Computed values

amorphous In-Ga-Zn-O (In:Ga:Zn = 1:3:6), O atom (neighbours Zn at 1.90 Å (which has 4 O), Zn at 2.01 Å (4 O), Zn at 2.06 Å (5 O), In at 2.14 Å (5 O); 5.07 Å from the defect) at interstitial H (charge 0; as H on metal; nearest metals Zn at 1.7 Å, Zn at 1.7 Å, Zn at 2.8 Å, Zn at 3.0 Å and Zn at 3.1 Å) / LAK on r²SCAN geometries (remark: a learned potential made the glass; the structure isn't a minimum in HSE06; this form is never the stable one in HSE06) / isotropic component of the ¹⁷O hyperfine tensor -17.7 MHz / principal value of A(¹⁷O) with the smallest magnitude -1.4 MHz / intermediate-magnitude principal value of the ¹⁷O hyperfine tensor -1.6 MHz / ¹⁷O HFC tensor principal value of greatest magnitude -49.9 MHz
amorphous ternary oxide containing indium and gallium in a mole ratio of 3 to 1, O atom (neighbours Ga at 2.06 Å (which has 4 O), In at 2.09 Å (4 O), In at 2.20 Å (6 O), In at 2.63 Å (6 O); 2.82 Å from the defect) at an O vacancy (charge +1; the missing O was bonded to 3 In and 1 Ga; nearest metals Ga at 1.7 Å, In at 1.9 Å, In at 2.4 Å, In at 3.2 Å and Ga at 3.4 Å) / HSE06 on r²SCAN geometries (remark: not checked against measurements; a learned potential made the glass; it may ionize in a larger cell; this form is never the stable one in HSE06) / isotropic component of the ¹⁷O hyperfine tensor -133 MHz / principal value of A(¹⁷O) with the smallest magnitude -120 MHz / intermediate-magnitude principal value of the ¹⁷O hyperfine tensor -120 MHz / ¹⁷O HFC tensor principal value of greatest magnitude -159 MHz
amorphous In-Ga-Zn-O (In:Ga:Zn = 1:1:2), O atom (neighbours Zn at 1.88 Å (which has 4 O), Zn at 2.02 Å (3 O), Zn at 2.05 Å (4 O), In at 2.24 Å (5 O); 2.55 Å from the defect) at interstitial H (charge 0; as H on metal; nearest metals Zn at 1.6 Å, Zn at 2.1 Å, Zn at 2.8 Å, Zn at 3.2 Å and In at 3.3 Å) / LAK on r²SCAN geometries (remark: a learned potential made the glass; the structure isn't a minimum in HSE06; this form is never the stable one in HSE06) / isotropic component of the ¹⁷O hyperfine tensor -50.0 MHz / principal value of A(¹⁷O) with the smallest magnitude -26.8 MHz / intermediate-magnitude principal value of the ¹⁷O hyperfine tensor -27.3 MHz / ¹⁷O HFC tensor principal value of greatest magnitude -96.0 MHz
Ga2O3 in the amorphous state, O atom (neighbours Ga at 1.84 Å (which has 3 O), Ga at 1.94 Å (5 O), Ga at 1.99 Å (6 O); 2.9 Å from the defect) at an O vacancy (charge +1; the missing O was bonded to 3 Ga; nearest metals Ga at 1.6 Å, Ga at 1.9 Å, Ga at 2.3 Å, Ga at 3.0 Å and Ga at 3.7 Å) / HSE06 on r²SCAN geometries (remark: not checked against measurements; a learned potential made the glass; this form is never the stable one in HSE06) / isotropic component of the ¹⁷O hyperfine tensor -40.9 MHz / principal value of A(¹⁷O) with the smallest magnitude -30.6 MHz / intermediate-magnitude principal value of the ¹⁷O hyperfine tensor -31.2 MHz / ¹⁷O HFC tensor principal value of greatest magnitude -61.0 MHz
amorphous ternary oxide containing indium and gallium in a mole ratio of 1 to 2, O atom (neighbours Ga at 1.87 Å (which has 4 O), Ga at 1.88 Å (3 O), In at 2.24 Å (5 O); 3.18 Å from the defect) at an O vacancy (charge +1; the missing O was bonded to 2 In and 1 Ga; nearest metals Ga at 1.9 Å, In at 2.1 Å, In at 2.4 Å, Ga at 3.0 Å and Ga at 3.4 Å) / HSE06 on r²SCAN geometries (remark: not checked against measurements; a learned potential made the glass; this form is never the stable one in HSE06) / isotropic component of the ¹⁷O hyperfine tensor -33.7 MHz / principal value of A(¹⁷O) with the smallest magnitude -21.8 MHz / intermediate-magnitude principal value of the ¹⁷O hyperfine tensor -22.2 MHz / ¹⁷O HFC tensor principal value of greatest magnitude -57.2 MHz
amorphous ternary oxide containing indium and zinc in a mole ratio of 1 to 1, O atom (neighbours Zn at 1.97 Å (which has 4 O), Zn at 2.04 Å (4 O), Zn at 2.07 Å (4 O), In at 2.12 Å (4 O); 3.04 Å from the defect) at an O vacancy (charge +1; the missing O was bonded to 4 In; nearest metals In at 2.1 Å, In at 2.3 Å, In at 2.4 Å, In at 2.4 Å and Zn at 3.3 Å) / r²SCAN (remark: not checked against measurements; a learned potential made the glass; it may ionize in a larger cell; this form is never the stable one in HSE06) / isotropic component of the ¹⁷O hyperfine tensor -51.6 MHz / principal value of A(¹⁷O) with the smallest magnitude -42.5 MHz / intermediate-magnitude principal value of the ¹⁷O hyperfine tensor -42.7 MHz / ¹⁷O HFC tensor principal value of greatest magnitude -69.5 MHz
amorphous In-Ga-Zn oxide (In:Ga:Zn = 1:2:1), O atom (neighbours Ga at 1.84 Å (which has 3 O), Zn at 1.96 Å (4 O), In at 2.23 Å (6 O); 3.27 Å from the defect) at an O vacancy (charge +1; the missing O was bonded to 2 In and 1 Ga; nearest metals Ga at 1.9 Å, In at 2.2 Å, In at 2.3 Å, Zn at 2.9 Å and In at 3.7 Å) / HSE06 on r²SCAN geometries (remark: not checked against measurements; a learned potential made the glass; this form is never the stable one in HSE06) / isotropic component of the ¹⁷O hyperfine tensor -32.6 MHz / principal value of A(¹⁷O) with the smallest magnitude -24.4 MHz / intermediate-magnitude principal value of the ¹⁷O hyperfine tensor -24.7 MHz / ¹⁷O HFC tensor principal value of greatest magnitude -48.7 MHz
amorphous In-Zn oxide (In:Zn = 1:2), O atom (neighbours Zn at 1.96 Å (which has 4 O), In at 2.13 Å (5 O), Zn at 2.18 Å (5 O), In at 2.20 Å (5 O); 2.79 Å from the defect) at an O vacancy (charge +1; the missing O was bonded to 3 In and 2 Zn; nearest metals Zn at 1.8 Å, In at 2.2 Å, In at 2.4 Å, Zn at 2.5 Å and In at 2.7 Å) / r²SCAN (remark: not checked against measurements; a learned potential made the glass; it may ionize in a larger cell; this form is never the stable one in HSE06) / isotropic component of the ¹⁷O hyperfine tensor -44.3 MHz / principal value of A(¹⁷O) with the smallest magnitude -37.5 MHz / intermediate-magnitude principal value of the ¹⁷O hyperfine tensor -37.9 MHz / ¹⁷O HFC tensor principal value of greatest magnitude -57.5 MHz
InGaZnO4 in the amorphous state, O atom (neighbours Ga at 1.79 Å (which has 3 O), Zn at 1.97 Å (5 O), Zn at 2.00 Å (5 O); 2.6 Å from the defect) at an O vacancy (charge +1; the missing O was bonded to 1 In, 1 Ga and 2 Zn; nearest metals Ga at 1.9 Å, Zn at 2.0 Å, In at 2.5 Å, Zn at 2.6 Å and Zn at 3.3 Å) / HSE06 on r²SCAN geometries (remark: not checked against measurements; a learned potential made the glass; it may ionize in a larger cell; this form is never the stable one in HSE06) / isotropic component of the ¹⁷O hyperfine tensor -58.1 MHz / principal value of A(¹⁷O) with the smallest magnitude -46.1 MHz / intermediate-magnitude principal value of the ¹⁷O hyperfine tensor -46.8 MHz / ¹⁷O HFC tensor principal value of greatest magnitude -81.4 MHz
amorphous In-Ga-Zn-O (In:Ga:Zn = 3:2:1), O atom (neighbours Ga at 1.86 Å (which has 4 O), In at 2.13 Å (4 O), In at 2.44 Å (6 O), In at 2.44 Å (6 O); 2.93 Å from the defect) at an O vacancy (charge +1; the missing O was bonded to 3 In and 1 Ga; nearest metals In at 1.9 Å, In at 2.3 Å, In at 2.5 Å, Ga at 2.8 Å and In at 3.8 Å) / HSE06 on r²SCAN geometries (remark: not checked against measurements; a learned potential made the glass; it may ionize in a larger cell; this form is never the stable one in HSE06) / isotropic component of the ¹⁷O hyperfine tensor -51.1 MHz / principal value of A(¹⁷O) with the smallest magnitude -39.4 MHz / intermediate-magnitude principal value of the ¹⁷O hyperfine tensor -39.6 MHz / ¹⁷O HFC tensor principal value of greatest magnitude -74.4 MHz
amorphous ternary oxide containing gallium and zinc in a mole ratio of 1 to 5, O atom (neighbours Ga at 1.83 Å (which has 4 O), Zn at 1.91 Å (2 O), Zn at 1.95 Å (4 O); 3.79 Å from the defect) at an O vacancy holding one H (charge 0; as H on metal; the missing O was bonded to 4 Zn; nearest metals Zn at 1.7 Å, Zn at 2.1 Å, Zn at 2.2 Å, Zn at 2.7 Å and Ga at 3.2 Å) / LAK on r²SCAN geometries (remark: not checked against measurements; a learned potential made the glass; it may ionize in a larger cell; this form is never the stable one in HSE06) / isotropic component of the ¹⁷O hyperfine tensor -70.6 MHz / principal value of A(¹⁷O) with the smallest magnitude -64.8 MHz / intermediate-magnitude principal value of the ¹⁷O hyperfine tensor -65.0 MHz / ¹⁷O HFC tensor principal value of greatest magnitude -82.0 MHz
amorphous ternary oxide containing gallium and zinc in a mole ratio of 5 to 1, O atom (neighbours Ga at 1.87 Å (which has 4 O), Ga at 1.88 Å (4 O), Zn at 2.01 Å (5 O); H at 2.16 Å; 2.16 Å from the defect) at interstitial H (charge 0; as H on metal; nearest metals Zn at 1.9 Å, Ga at 1.9 Å, Ga at 2.2 Å, Ga at 2.9 Å and Zn at 2.9 Å) / r²SCAN (remark: a learned potential made the glass; this form is never the stable one in HSE06) / isotropic component of the ¹⁷O hyperfine tensor -24.3 MHz / principal value of A(¹⁷O) with the smallest magnitude -7.3 MHz / intermediate-magnitude principal value of the ¹⁷O hyperfine tensor -7.5 MHz / ¹⁷O HFC tensor principal value of greatest magnitude -58.1 MHz
amorphous ternary oxide containing gallium and zinc in a mole ratio of 2 to 1, O atom (neighbours Ga at 1.81 Å (which has 4 O), Ga at 1.90 Å (4 O), Ga at 2.14 Å (5 O); 2.38 Å from the defect) at an O vacancy (charge +1; the missing O was bonded to 2 Ga and 1 Zn; nearest metals Zn at 1.6 Å, Ga at 1.7 Å, Ga at 3.1 Å, Ga at 3.3 Å and Ga at 3.3 Å) / HSE06 on r²SCAN geometries (remark: not checked against measurements; a learned potential made the glass; this form is never the stable one in HSE06) / isotropic component of the ¹⁷O hyperfine tensor -47.5 MHz / principal value of A(¹⁷O) with the smallest magnitude -34.6 MHz / intermediate-magnitude principal value of the ¹⁷O hyperfine tensor -34.8 MHz / ¹⁷O HFC tensor principal value of greatest magnitude -73.1 MHz
amorphous ternary oxide containing indium and zinc in a mole ratio of 1 to 5, O atom (neighbours Zn at 1.88 Å (which has 4 O), Zn at 1.91 Å (4 O), Zn at 1.91 Å (3 O); 3.13 Å from the defect) at an O vacancy (charge +1; the missing O was bonded to 4 Zn; nearest metals Zn at 1.8 Å, Zn at 2.1 Å, Zn at 2.3 Å, Zn at 2.6 Å and Zn at 3.6 Å) / HSE06 on r²SCAN geometries (remark: not checked against measurements; a learned potential made the glass; it may ionize in a larger cell; this form is never the stable one in HSE06) / isotropic component of the ¹⁷O hyperfine tensor -64.5 MHz / principal value of A(¹⁷O) with the smallest magnitude -54.3 MHz / intermediate-magnitude principal value of the ¹⁷O hyperfine tensor -54.7 MHz / ¹⁷O HFC tensor principal value of greatest magnitude -84.4 MHz
amorphous ternary oxide containing gallium and zinc in a mole ratio of 1 to 1, O atom (neighbours Ga at 1.86 Å (which has 4 O), Ga at 1.88 Å (4 O), Ga at 1.92 Å (3 O); 3.09 Å from the defect) at an O vacancy (charge +1; the missing O was bonded to 2 Ga and 1 Zn; nearest metals Ga at 1.8 Å, Zn at 2.2 Å, Ga at 2.9 Å, Zn at 2.9 Å and Ga at 3.2 Å) / HSE06 on r²SCAN geometries (remark: not checked against measurements; a learned potential made the glass; this form is never the stable one in HSE06) / isotropic component of the ¹⁷O hyperfine tensor -52.8 MHz / principal value of A(¹⁷O) with the smallest magnitude -45.2 MHz / intermediate-magnitude principal value of the ¹⁷O hyperfine tensor -45.6 MHz / ¹⁷O HFC tensor principal value of greatest magnitude -67.4 MHz
amorphous ternary oxide containing indium and gallium in a mole ratio of 1 to 5, O atom (neighbours Ga at 1.81 Å (which has 3 O), Ga at 2.07 Å (5 O), In at 2.29 Å (6 O); 2.25 Å from the defect) at an O vacancy (charge +1; the missing O was bonded to 3 Ga; nearest metals Ga at 1.2 Å, Ga at 1.8 Å, Ga at 3.3 Å, Ga at 3.6 Å and Ga at 3.6 Å) / LAK on r²SCAN geometries (remark: not checked against measurements; a learned potential made the glass; this form is never the stable one in HSE06) / isotropic component of the ¹⁷O hyperfine tensor -38.2 MHz / principal value of A(¹⁷O) with the smallest magnitude -28.2 MHz / intermediate-magnitude principal value of the ¹⁷O hyperfine tensor -28.8 MHz / ¹⁷O HFC tensor principal value of greatest magnitude -57.6 MHz